{"compound": "chlorinated α-Al2O3(0001), with 5.1 terminal Cl and 5.1 bridging OH per nm²", "system": "recoil ejection of Cl from the surface, kick along the outward normal to the Cl atom, which has 1 Cl-Al bond to the surface and is outermost, 1.37 nm² cell at 0 K, one trajectory after a recoil of 6.463 eV", "method": "r²SCAN molecular dynamics", "height of the Cl atom above its initial position at 8.8 fs [Å]": 0.50, "height of the Cl atom above its initial position at 19.3 fs [Å]": 1.02, "height of the Cl atom above its initial position at 31.3 fs [Å]": 1.51, "height of the Cl atom above its initial position at 47.8 fs [Å]": 2.03, "height of the Cl atom above its initial position at 67.3 fs [Å]": 2.53}
{"compound": "bare (110)-oriented molybdenum surface", "system": "C atom (in C3H11AlN; bonded to 3 H and N; one of 3 alike) of reacted AlH3(NMe3) (split into C3H11AlN (on Mo) and H (on Mo)), coverage 0.89 per nm²", "method": "RPBE ΔSCF on r²SCAN+rVV10 geometries", "remark": "its lab check passed, but had no case like this; other products may be lower; the hole is probably overscreened in this small cell; a charge-transfer final state, so the main line may lie higher", "binding energy of the C 1s photoemission line (zero at the Fermi level, calibrated using one measured line) [eV]": 287.44}
{"compound": "HfZrO4", "space_group": "Pc", "system": "Ag on Hf's site, net spin 2 μB at charge +1 and 1 μB at charge 0, in a metastable form at charge 0", "method": "r²SCAN", "remark": "the same atoms are lower as another defect; the spin is unsure; one charge would lose its carrier to a band; from an extrapolated curve; such values missed their lab check", "Franck–Condon shift d_FC in charge state +1, from the geometry of charge state 0 [eV]": 0.53, "mean number of phonons emitted (Huang–Rhys factor) on relaxing in charge state +1 from the charge 0 geometry": 15}
{"compound": "a-InGaZnO (In:Ga:Zn = 1:3:2)", "system": "O atom (bonded to 1 In, 1 Ga and 1 Zn; 2.77 Å from the defect) at an O vacancy with one H 3.9 Å away (charge -1; as H on metal; the missing O was bonded to 1 Ga and 3 Zn; the metals nearest to the vacant site are Ga at 1.6 Å, Zn at 1.6 Å, Ga at 2.0 Å, Ga at 3.2 Å and Ga at 3.3 Å)", "method": "r²SCAN", "remark": "not checked against measurements; a learned potential made the glass; it may ionize in a larger cell; metals trap two of the electrons, and in HSE06 such forms are almost never as stable as charge +1; without the cell's charged background, about 0.2 eV higher per unit of positive charge; with the core hole its sign may differ", "initial-state O 1s core-level binding energy shift relative to the O average in the defect-free film [eV]": -0.83, "O 1s BE shift (initial state only, same atom, defective minus pristine) [eV]": -0.19}